We ran DFT-PBEsol on a (110)-oriented surface of CuAu-type BiNa (7.2 Å film) (remark: doubtful) and found that its DOS within ~0.2 eV of EF is 0.803 states/eV per atom.
When the (100) surface of ZrO2 in Pca21 (7.9 Å film) is calculated with DFT (LDA), the ionization potential (IP) is 7.73 eV.